1. Ca7Si3O [Cmcm]: DFT-r2SCAN compression modulus 43 GPa
2. A15 Mo3Ir: DFT-PBEsol compression modulus 306 GPa
3. YThB5 [C2/c]: DFT-r2SCAN compression modulus 134 GPa
4. Ti6Ni17Si7 [Fm-3m]: DFT-r2SCAN compression modulus 217 GPa
5. Ni3In2Se2 [R-3m]: DFT-PBEsol compression modulus 88 GPa
6. BiPt5Se3 [Pc]: DFT-r2SCAN compression modulus 131 GPa
7. YBiTeO6 [P2_12_12_1]: DFT-r2SCAN compression modulus 89 GPa
8. Y3AlO [Pm-3m]: DFT-r2SCAN compression modulus 89 GPa
9. Rb2KAg9Au6 [Cmmm]: DFT-r2SCAN compression modulus 67 GPa
10. RuWO4 [P2_12_12]: r2SCAN+U compression modulus 247 GPa
11. CaGa2Si2As2 [P-3m1]: r2SCAN+rVV10 compression modulus 73 GPa
12. HfNbONS2 [P2_1]: DFT-r2SCAN compression modulus 161 GPa
13. Ga3Hf4N4Cl4 [P-1]: r2SCAN+rVV10 compression modulus 48 GPa
14. RhSi4O8N2Br [P21/m]: r2SCAN+rVV10 compression modulus 30 GPa
15. LaNiO2 [P4/mmm]: r2SCAN+U compression modulus 155 GPa
16. LiMgBr3 [R-3]: r2SCAN+rVV10 compression modulus 30 GPa
17. Cu2InMoO4 [R-3m]: r2SCAN+U compression modulus 146 GPa
18. Rb2WO3(TeO3) [R3m]: DFT-r2SCAN compression modulus 44 GPa
19. SrPt2O4 [P4_2/mmc]: DFT-r2SCAN compression modulus 65 GPa
20. La2YTa3O12 [C2/c]: DFT-r2SCAN compression modulus 143 GPa
21. Ba2BiAlTe2Se3 [Pnma]: DFT-r2SCAN compression modulus 28 GPa
22. LiLa3Y3Al3Se14 [P3]: r2SCAN+rVV10 compression modulus 54 GPa
23. Ba3Hf2O7 [I4/mmm]: DFT-r2SCAN compression modulus 135 GPa
24. HgZn2S3 [Fdd2]: DFT-r2SCAN compression modulus 71 GPa
25. LiIrSe2 [P-3m1]: r2SCAN+rVV10 compression modulus 72 GPa
26. SnSO4 [Pnma]: DFT-r2SCAN compression modulus 17 GPa
27. Mg5Zn(NO3)(OH)7F4 [P2_1]: DFT-r2SCAN compression modulus 43 GPa
28. 4H-Si [P6_3/mmc]: DFT-r2SCAN compression modulus 97 GPa; vs measured: Si (Fd-3m): bulk modulus = 97.6 GPa
29. Cd2Ga4SiP4S4 [P-4]: DFT-r2SCAN compression modulus 64 GPa
30. CaFeCoB6 [Imm2]: DFT-r2SCAN compression modulus 207 GPa
31. ZnAlNOF6 [P3]: r2SCAN+D3 compression modulus 36 GPa
32. GaCrVO4Cl [C2/m]: r2SCAN+U compression modulus 94 GPa